Calculated properties

| Crystal | Case | Method | Remark | Shortest bond from adsorbate H to surface As [Å] |
|---|---|---|---|---|
| atomic hydrogen adsorbate on unpassivated In0.5Ga0.5As(110) | adsorbate density 0.69 nm^-2 | r²SCAN+rVV10 | the alloy is an ordered stand-in | 1.51 |